Calculated properties

Zr$_3$RuW$_2$Si$_3$ [Amm2, No. 38]
functional: MACE-MPA-0 (machine-learned potential)
atomic volume: 16.5 Å³/atom

Zr$_3$SnO$_8$ [I$\bar{4}$2m, No. 121]
functional: r²SCAN
atomic volume: 11.4 Å³/atom